Computed values

crystal  system  method  remark  oxygen-17 quadrupolar coupling C_Q [MHz]
low-density amorphous structure of InGaZnO4 at 5.24 grams per cubic centimetre  O atom (bonded to 2 In and 1 Zn; to 3 In without the defect; 2.59 Å from the defect) at an O vacancy holding one H (charge +1; as H on metal; the missing O was bonded to 1 In and 2 Zn; nearest metals In at 1.9 Å, Zn at 2.2 Å, Zn at 2.3 Å, Zn at 3.3 Å and In at 4.1 Å)  LAK on r²SCAN geometries  such values missed their lab check; a learned potential made the glass; includes a lasting rearrangement of the glass  5.61